Computed values

Task: estimate the AM05 result for a neutral zirconium vacancy (VZr) in Ti2ZrN3 (space group #139) (30-atom simulation cell).
Answer: electronic DOS in a window of about ±0.4 eV centered on the Fermi energy 0.343 states/eV per atom

Task: estimate the rev-vdW-DF2 result for Co4Cu7Si (space group P-43m).
Answer: electronic DOS in a window of about ±0.4 eV centered on the Fermi energy 1.149 states/eV per atom, spin polarization ratio near the Fermi energy -53.47 % and maximum local spin moment 0.932 μ_B

Q: What does PBE give for IrCo3 (space group #25)?
A: The electronic DOS in a window of about ±0.4 eV centered on the Fermi energy is 1.170 states/eV per atom, the spin polarization ratio near the Fermi energy is -20.05 % and the maximum local spin moment is 1.779 μ_B.

Q: What does LDA give for NiPtCo2Si4 (space group #6)?
A: The electronic DOS in a window of about ±0.4 eV centered on the Fermi energy is 0.273 states/eV per atom.

Task: estimate the PBEsol result for cadmium replacing vanadium (Cd_V) in VCuSSe (space group #25) (12.5% Cd doping).
Answer: electronic DOS in a window of about ±0.4 eV centered on the Fermi energy 0.432 states/eV per atom, spin polarization ratio near the Fermi energy 93.98 %, cell spin magnetic moment 13 μ_B and maximum local spin moment 1.806 μ_B

Task: estimate the vdW-DF-C09 result for scandium replacing calcium (ScCa) in tr6-calcium disilicide (12.5% Sc doping).
Answer: electronic DOS in a window of about ±0.4 eV centered on the Fermi energy 0.242 states/eV per atom

Q: What does PBEsol give for chlorine replacing oxygen (Cl_O) in a sheet of vanadium(III) oxybromide (25% Cl doping)?
A: The electronic DOS in a window of about ±0.4 eV centered on the Fermi energy is 0.641 states/eV per atom, the spin polarization ratio near the Fermi energy is 85.74 %, the cell spin magnetic moment is 9 μ_B and the maximum local spin moment is 1.755 μ_B.

Q: What does RPBE give for phosphorus replacing nitrogen (PN) in MoTaN (space group #129) (1/8 substitution)?
A: The electronic DOS in a window of about ±0.4 eV centered on the Fermi energy is 0.280 states/eV per atom.

Q: What does r2SCAN give for Ta3HfC4 (space group #166) (with +3% equibiaxial strain applied parallel to (111))?
A: The electronic DOS in a window of about ±0.4 eV centered on the Fermi energy is 0.314 states/eV per atom.

Task: estimate the LDA result for TaScGe4 (space group #22).
Answer: electronic DOS in a window of about ±0.4 eV centered on the Fermi energy 0.373 states/eV per atom

Task: estimate the r2SCAN result for a nanosheet of Ga2Ni2S4Br3Cl.
Answer: electronic DOS in a window of about ±0.4 eV centered on the Fermi energy 0.327 states/eV per atom, maximum local spin moment 0.181 μ_B and ΔE_mix vs. isostructural 2D NiGaS2Br2 and 2D NiGaS2Cl2 4.666 meV atom⁻¹

Q: What does PBEsol give for a neutral O interstitial in β-MoB (space group Cmcm) (28-atom cell)?
A: The electronic DOS in a window of about ±0.4 eV centered on the Fermi energy is 0.408 states/eV per atom.

Task: estimate the LDA result for a neutral antimony self-interstitial (Sb_i) in B1 lanthanum antimonide (32-atom simulation cell) (remark: doubtful).
Answer: electronic DOS in a window of about ±0.4 eV centered on the Fermi energy 0.346 states/eV per atom

Q: What does PBE give for Pt2Rh (space group #164) (+1.5% in-plane biaxial strain, (0001)-oriented (pseudocubic {111}))?
A: The electronic DOS in a window of about ±0.4 eV centered on the Fermi energy is 1.667 states/eV per atom.

Q: What does rev-vdW-DF2 give for zinc replacing indium (ZnIn) in Ga3InTe4 (space group #156) (1/4 substitution)?
A: The electronic DOS in a window of about ±0.4 eV centered on the Fermi energy is 0.113 states/eV per atom.

Task: estimate the r2SCAN+SOC result for neutral titanium on the platinum site (TiPt) in B19 PtTi (space group #51) (32-atom simulation cell).
Answer: electronic DOS in a window of about ±0.4 eV centered on the Fermi energy 0.862 states/eV per atom